Computed values

At the r2SCAN molecular dynamics level, a struck N lattice atom in BN (hexagonal BN structure, bonded to 3 B, 192-atom cell at 0 K, at r2SCAN+rVV10's lattice, kicked along [-0.1 -0.52 0.62 1], 77° from pointing at a bonded neighbour, on a line that passes 1.2 Å from the B atom 3.0 Å ahead) (remark: not checked against measurements) shows a threshold displacement energy for any permanent damage of 23.7 eV and a displacement threshold Td for generating any Frenkel pair of 23.7 eV.
At the r2SCAN molecular dynamics level, a struck O lattice atom in O2Si (α-quartz structure, bonded to 2 Si, 180-atom cell at 0 K, kicked about 3° off the line of one of its bonds, towards that neighbour, 3° from pointing at a bonded neighbour, 71° from the c axis, on a line that passes 0.1 Å from the Si atom 1.6 Å ahead) (remark: this method missed its lab check in oxides; the pseudopotentials are a few % off in the closest collision) shows a threshold displacement energy for any permanent damage of 49.1 eV and a displacement threshold Td for generating any Frenkel pair of 49.1 eV.
At the r2SCAN molecular dynamics level, a recoiling Sb atom in Sb2Te3 (tetradymite structure, bonded to 6 Te, 140-atom cell at 0 K, at r2SCAN+rVV10's lattice, kicked about 3° off [0001], 53° from pointing at a bonded neighbour, on a line that passes 2.2 Å from the Te atom 4.8 Å ahead) (remark: not checked against measurements) shows a threshold displacement energy for any permanent damage of 4.19 eV.
According to r2SCAN molecular dynamics, a struck S lattice atom in S2W (2H polytype, bonded to 3 W, 150-atom cell at 0 K, at r2SCAN+rVV10's lattice, kicked about 3° off [10-10], 65° from pointing at a bonded neighbour, on a line that passes 1.4 Å from the W atom 3.7 Å ahead) (remark: not checked against measurements; may be off, as a trajectory didn't conserve energy well) has a threshold displacement energy for any permanent damage of 23.7 eV and a displacement threshold Td for generating any Frenkel pair of 23.7 eV.